First-principles data

| Formula | Space group | Case | Functional | Result |
|---|---|---|---|---|
| beta-As2Te3 | - | temperature: 300, bands: hse06, carriers: holes, doping: 19 | AMSET without the carriers' screening of phonons (r²SCAN's bands fitted to HSE06's, with spin-orbit coupling) | fraction of hole scattering due to polar phonons in the pure crystal at 300 K 88 %; polar optical phonon scattering rate of holes in the pure crystal at 300 K 22.1 per ps; electrical conductivity σ computed with AMSET for 10¹⁹ cm⁻³ hole doping at 300 K 574 S/cm; p-type Seebeck coefficient S (10¹⁹ cm⁻³, 300 K, AMSET) 231 μV K⁻¹ |
| BiCuOSe | P4/nmm | - | AMSET without the carriers' screening of phonons (r²SCAN's bands fitted to HSE06's, with spin-orbit coupling) | fraction of hole scattering due to polar phonons in the pure crystal at 300 K 97 %; p-type power factor anisotropy at 300 K (AMSET, best-axis peak over worst-axis value at the same doping) 2.9; p-type PF_max (AMSET, best axis, 300 K) 17.1 μW/(cm K²); electrical conductivity σ computed with AMSET for 10¹⁹ cm⁻³ hole doping at 300 K 29 S/cm; hole mobility at p = 10¹⁹ cm⁻³ and 300 K (AMSET) 18 cm2/V·s |
| wurtzite GaN | - | - | AMSET (r²SCAN's bands fitted to HSE06's, with spin-orbit coupling) | fraction of hole scattering due to polar phonons in the pure crystal at 300 K 73 %; p-type power factor anisotropy at 300 K (AMSET, best-axis peak over worst-axis value at the same doping) 1.0; p-type PF_max (AMSET, best axis, 300 K) 29.4 μW/(cm K²); electrical conductivity σ computed with AMSET for 10¹⁹ cm⁻³ hole doping at 300 K 56 S/cm; hole mobility at p = 10¹⁹ cm⁻³ and 300 K (AMSET) 35 cm2/V·s |
| ordered Mg0.5Hg0.5SiAs2 | I-4 | - | AMSET without the carriers' screening of phonons (r²SCAN's bands fitted to HSE06's, with spin-orbit coupling) | fraction of hole scattering due to polar phonons in the pure crystal at 300 K 97 %; p-type power factor anisotropy at 300 K (AMSET, best-axis peak over worst-axis value at the same doping) 1.1; p-type PF_max (AMSET, best axis, 300 K) 15.8 μW/(cm K²); electrical conductivity σ computed with AMSET for 10¹⁹ cm⁻³ hole doping at 300 K 111 S/cm; hole mobility at p = 10¹⁹ cm⁻³ and 300 K (AMSET) 69 cm2/V·s |